First-principles data

We ran r²SCAN on the (11-20) surface of Ti5Sn4 in P63/mcm and found that its surface energy is 1.34 J/m2.
When the (0001) surface plane of GeSbTe3 in No. 160 is calculated with r2SCAN+rVV10, the surface energy is 0.19 J/m2.
When the (010) surface plane of MgSnAsP in No. 24 is calculated with r2SCAN+rVV10, the surface energy is 0.91 J/m2.
When the (103) surface plane of NaNi4As3 in No. 123 (no spin) is calculated with r²SCAN, the surface energy is 0.55 J/m2.
We ran r²SCAN on the (221) surface plane of ScRh3 in No. 221 and found that its surface energy is 2.19 J/m2.
We ran GGA-PBEsol on the (010) surface plane of MgZr8 in No. 63 and found that its surface energy is 1.66 J/m2.
When the (101) surface plane of double perovskite Sr2NiWO6 in No. 87 is calculated with r2SCAN+U (remark: may be polar), the surface energy is 1.83 J/m2.
We ran r²SCAN on the (001) surface plane of orthorhombic perovskite NaTaO3 in No. 62 (another cut) (remark: may be polar) and found that its surface energy is 1.79 J/m2.